| compound | space group | case | functional | remark | result |
|---|---|---|---|---|---|
| single Mo adatom on the Mo_0.75In_0.25 surface alloy on Mo(110) (alloyed in the top layer only) | - | - | RPBE | not checked against measurements; the added element's arrangement is assumed | minimum activation energy for surface diffusion by hopping 1.695 eV; Ea for exchange with a surface atom 1.923 eV |
| bare Cu(111) | - | one impact of a neutral 50 eV Ar atom, incident along the normal, aimed at a point 0.1 Å from the middle of the widest gap between the top atoms, on a line that passes 1.36 Å from Cu at the top and 1.47 Å from Cu at the top, slab at 0 K | r2SCAN molecular dynamics | one trajectory, not a mean | E_kin of the remaining atoms at the final time step (411 fs) 7.25 eV; potential energy change at the end of the simulation (411 fs) 13.89 eV; energy lost to the surrounding solid (modeled as damping) by the end of the simulation at 411 fs 25.78 eV |
| electron-impact ion-pair formation from gas-phase P(CF3)2 yielding rearranged P(CF3)⁺ and the CF3⁻ anion | - | - | r2SCAN-D4//ωB97X-D3(BJ) | not checked against measurements | thermochemical threshold at 0 K 9.24 eV |
| single Mo adatom on the Ru(0001) surface alloy with 25 at.% Ag in the outermost layer | - | - | PBEsol | the added element's arrangement is assumed | adatom–Ru bond length (shortest) at the lowest-barrier diffusion transition state 2.11 Å; height h at the TS of the most favorable hop, above the top atom of the clean surface 1.45 Å; Bader charge at the transition state of the lowest-barrier hop 0.50 e; size of the adatom's Hirshfeld spin moment at the activated state of the easiest hop 0.00 μ_B |
| gaseous PtOBr2 | - | name: dibromooxoplatinum | ωB97M-V//ωB97X-D3(BJ) | a ground state's spin is unsure; spin-contaminated; lacks the spin-orbit correction | cation relaxation energy (E_relaxed − E_neutral geometry) -0.56 eV |
| bare W(110) | - | reaction HfCl4 → HfCl3* + Cl* at a full inhibitor layer of isopropanol (bound by iPrOH → C3H7O* + ½ H2; 4.0 per nm²), less one molecule per cell,, 1.48 nm² cell, gas at 10 Pa | transition-state theory on optB88-vdW//r2SCAN+rVV10 | not checked against measurements; an unconfirmed saddle; with estimated vibrations | base-10 logarithm of the per-site net rate in s⁻¹ at 150 °C, assuming no competing reactions 4.2; base-10 logarithm of the per-site net rate in s⁻¹ at 250 °C, assuming no competing reactions 4.1; base-10 logarithm of the per-site net rate in s⁻¹ at 350 °C, assuming no competing reactions 3.7 |
| cadmium(II) telluride (111) | F-43m | 18.9 Å slab, with a stepped cut in a cell of 9.27 × 9.27 Å at 60°, on one of the slab's two faces, for the Te atom 0.02 Å below the outermost atom | r2SCAN | may depend on the slab's thickness | q_Bader -0.50 e; closest Te-Cd contact 2.74 Å |
| a 4-atom W cluster on monolayer 1T-HfS2 | - | lowest form found, unreacted with the surface | rev-vdW-DF2 | the same calculation in r2SCAN+rVV10 missed its lab check; rests on an intact structure that is metastable against reacting with the surface | average adatom–adatom binding energy per atom of the cluster, isolated-adatom reference (positive = attractive) 0.55 eV; dissociation energy for loss of one atom as an isolated adatom 1.45 eV; ΔE per atom relative to bulk metal 3.07 eV; cluster binding energy per atom with respect to atoms in vacuum (> 0 if bound) 5.66 eV; binding energy relative to separate adsorbed clusters of 2 and 2 atoms (positive if bound) 3.54 eV |